Calculated properties

* a-InGaO (In:Ga = 1:5), O atom (neighbours Ga at 1.86 Å (which has 4 O), Ga at 1.87 Å (5 O), In at 2.05 Å (5 O); 3.35 Å from the defect) at an O vacancy (charge 0; the missing O was bonded to 1 In and 2 Ga; nearest metals Ga at 1.3 Å, Ga at 1.4 Å, In at 2.6 Å, Ga at 3.3 Å and In at 3.7 Å): r²SCAN with a full core hole (remark: such values missed their lab check; a learned potential made the glass) O K-edge XAS onset shift vs. the same atom in the defect-free structure -0.16 eV, shift of the intensity-weighted mean energy of the O K-edge absorption vs. the same atom with the defect absent 0.44 eV
* V2AlC [P6_3/mmc], substitutional scandium impurity at the aluminum site: PBEsol on r²SCAN geometries (remark: not checked against measurements) Sc impurity formation energy, referenced to bulk Sc and bulk Al 0.95 eV
* Si-I, ruthenium interstitial defect, overall spin moment 1 μB when the defect charge is +1, 2 μB when it is 0: HSE (1+/0) charge transition level above the VBM 0.11 eV, (1+/0) charge transition level below the CBM 1.03 eV; vs experiment: Si (Fd-3m): defect level above the valence band 0.26 eV (for Ru, donor, probably interstitial, activation energy), defect level above the valence band 0.26 eV (for Ru, donor, interstitial (uncertain))
* Si2N2O [Cmc21], P on Si's site next to P on Si's site, charge +1, spin 1/2, about C1 symmetry, nucleus: N with 1 P at 1.67 Å and 2 Si at 1.75 to 1.76 Å, 1.67 Å from the atom with the most spin: DD-PBE0 on HSE06 geometries (remark: this charge is never the stable one) isotropic hyperfine parameter A_iso of ¹⁴N 26.0 MHz, axial part b of the ¹⁴N hyperfine interaction (A∥ = a_iso + 2b) 4.49 MHz, e²Qq/h (¹⁴N) -2.89 MHz, ∫(ρ↑ − ρ↓) dV over the atom's Voronoi cell 0.082 electrons
* gaseous SiF2(OSiH3), name: difluoro(siloxo)silicon: binary-encounter-Bethe (BEB) theory on G0W0 levels//ωB97X-D3(BJ) (remark: not checked against measurements) k_ion (Maxwellian electrons, k_BT = 2 eV) 1.2e-16 m³/s, k_ion (Maxwellian electrons, k_BT = 3 eV) 1.2e-15 m³/s, k_ion (Maxwellian electrons, k_BT = 5 eV) 9.3e-15 m³/s, k_ion (Maxwellian electrons, k_BT = 10 eV) 5.7e-14 m³/s
* interstitial H in amorphous In-Zn oxide (In:Zn = 1:5): HISS + transition-state theory with r²SCAN prefactors (remark: a learned potential made the glass; the activation energy is too high, to judge by measurements) standard deviation over samples of E_a for defect diffusion, charge state +1, T from 100 to 400 °C 0.20 eV
* GaSb [F-43m], in shear on (111) along [1-10], other stresses relaxed: r²SCAN normal strain ε_n across the shear plane at γ = 21% 0.5 %, normal strain ε_n across the shear plane at γ = 24.5% 0.4 %, normal strain ε_n across the shear plane at γ = 28% 0.1 %, normal strain ε_n across the shear plane at γ = 31.5% -0.3 %, normal strain ε_n across the shear plane at γ = 35% -0.6 %
* the aqueous oxidation of the Si-Si bond of SiHF2-SiH3 (a cluster model of silicon) by ClO⁻, 3 further explicit waters, etchant at 1 mol/L, multistep oxidation: ωB97M-V/SMD//B3LYP-D4 (remark: this method missed its lab check; no saddle was found, so a constrained structure stands in for it) relative free energy of the second TS (reference: separated reactants), new Si–O bond forming as an Si–O bond breaks, 25 °C 32.8 kJ/mol
* bare Ru(0001), C atom (bonded to 3 H and C; one of 6 alike) of intact adsorbed 2,2,6,6-tetramethyl-3,5-heptanedione (enol), coverage 0.63 per nm²: RPBE ΔSCF on r²SCAN+rVV10 geometries (remark: its lab check passed, but had no case like this) C 1s core-level binding energy relative to E_F (calibrated against one experimental peak) 284.00 eV
* CuAl2 [I4/mcm], randomly distributed substitutional Ge on Al sites, 11.9 defects per 100 lattice sites, i.e. 18% of the Al sublattice: LDA on PBEsol geometries DOS at E_F 0.29 states/(eV atom)
* a-InGaO (In:Ga = 1:1), In atom (bonded to 5 O at 2.02 to 2.54 Å), defect-free, melt-quenched sample 5: LAK on r²SCAN geometries (remark: such values missed their lab check, which had only other elements; a learned potential made the glass) ¹¹⁵In NQCC (C_Q) -291 MHz
* a-GaZnO (Ga:Zn = 1:1), O atom (bonded to 2 Ga and 1 Zn at 1.81 to 1.95 Å), defect-free, melt-quenched sample 5: r²SCAN with semicore states (remark: such values missed their lab check; a learned potential made the glass) C_Q(¹⁷O) 4.76 MHz